DFT results

Compound  Symmetry  Functional  Result
kagome Fe<sub>3</sub>Sn<sub>2</sub>  R-3m  DFT-r2SCAN  log moment slope with log volume 0.92; hydrostatic bulk modulus 83.5 GPa
farringtonite Mg<sub>3</sub>(PO<sub>4</sub>)<sub>2</sub>  P2<sub>1</sub>/c  DFT-r2SCAN  elastic constant (C46) -2.3 GPa
YPt<sub>9</sub>In<sub>2</sub>  P4/mmm  DFT-r2SCAN  reflectance (450 nm) 63 %; reflectance (550 nm) 62 %; reflectance (633 nm) 61 %; reflectance (650 nm) 61 %
MgIrF<sub>6</sub>  R-3  DFT-r2SCAN  field gradient Vzz (Mg) -0.22 ×10²¹ V/m²; field gradient's asymmetry (Mg) 0.00; quadrupole coupling size (Mg) 1.05 MHz; highest NQR line (Mg) 0.314 MHz; field gradient Vzz (F) 17.5 ×10²¹ V/m²; field gradient's asymmetry (F) 0.14
Ba3Nb2O7  I4/mmm  DFT-r2SCAN  states at the Fermi level 0.23 per eV per atom
CaPtGa<sub>4</sub>  Cmcm  DFT-r2SCAN  interband ε2 (3 eV) 13; interband ε2 (5 eV) 6.3
CrFe<sub>4</sub>Ir  F-43m  DFT-r2SCAN  energy of formation 0.00 eV per atom
UCa₂Cs₂S₆  C2/m, #12  r2SCAN+rVV10  quadrupole coupling size (Ca) 1.04 MHz; highest NQR line (Ca) 0.223 MHz; field gradient Vzz (U) 6.93 ×10²¹ V/m²; field gradient's asymmetry (U) 0.07